{"formula": "TiTaSb (001)", "sg": "I4/mmm", "case": "14.3 Å slab", "xc": "HSE06 hybrid DFT", "work function [eV]": 3.59}
{"formula": "BaMgAu₂Zn (100)", "sg": "I4̄m2", "case": "8.7 Å slab", "xc": "r2SCAN meta-GGA", "work function [eV]": 3.29}
{"formula": "Ca₂Au₂Al", "case": "slab model of the (100) surface, ≈15-Å-thick layer, indices in the ordered crystal's lattice basis", "xc": "N12", "work function [eV]": 2.40}
{"formula": "Ba₂GaSn₆ (110)", "sg": "Fm3̄m", "case": "7.2 Å slab", "xc": "optB88-vdW", "work function [eV]": 3.48}
{"formula": "Ti₃ZnAl (001)", "sg": "Cmcm", "case": "7.8 Å slab", "xc": "DFT (PBEsol)", "work function [eV]": 3.91}
{"formula": "Mg2Zr2Zn", "sg": "I4/mmm", "case": "(101) surface, 9.3 Å film", "xc": "HSE06 hybrid DFT", "work function [eV]": 3.35}
{"formula": "CaNiIn₂ (001)", "sg": "Cmcm", "case": "11.3 Å slab", "xc": "HSEsol", "work function [eV]": 4.15}
{"formula": "Sc₂Pt₂Ga₃Al (010)", "sg": "Cm", "case": "10.5 Å slab", "xc": "r2SCAN+SOC", "work function [eV]": 4.45}
{"formula": "HfTi2Al2", "sg": "P4/mbm", "case": "(100) surface, 3.7 Å film", "xc": "optB88-vdW", "work function [eV]": 4.27}
{"formula": "Rh₃Cu (101̄0)", "sg": "R3̄m", "case": "7.7 Å slab", "xc": "BEEF-vdW", "work function [eV]": 5.02}
{"formula": "Ti₄MnIr", "case": "slab model of the (110) surface, around 8 Å in thickness", "xc": "DFT (PBEsol)", "work function [eV]": 4.27}
{"formula": "YZrAs (100)", "sg": "I4/mmm", "case": "6.1 Å slab", "xc": "HISS", "work function [eV]": 3.25}